First-principles data

formula  space group  case  method  remark  result
Rb₂LiBi  Cmcm, orthorhombic  -2% (001) biaxial strain  r2SCAN+SOC  -  calculated minimum vertical band gap 0.626 eV
magnesium orthogermanate (Mg₂GeO₄)  Fddd, orthorhombic  -  MGGAC  -  harmonic average of the effective mass of holes over crystal directions 1.518 m_0
ordered InP₀.₂As₀.₈  I4̄m2, tetragonal  +1.2% (001) biaxial strain  r2SCAN  -  average volume per atom 28.2 A^3/atom
calcite calcium carbonate  -  pressurized to 2.5 GPa  r2SCAN  -  relative change in volume ΔV/V0 -2.909 %
MgLaGa₂  P4/mmm, tetragonal  -  PBEsol  -  softest optical mode frequency at q = 0 (negative if unstable) 53.78 cm-1
Rb2PdBr4  I4/mmm  -  HSE06  -  calculated energy band gap 2.88 eV
Sc2CaSnO6  R3  -  LDA  doubtful: it includes the strain energy of another functional's geometry  formation energy per atom -3.26 eV atom⁻¹
MgCd₂Ti₃Ru₃Ir₃  Imm2, orthorhombic  -  r2SCAN  -  average nearest-neighbor distance around Cd (CN = 8) 2.721 Å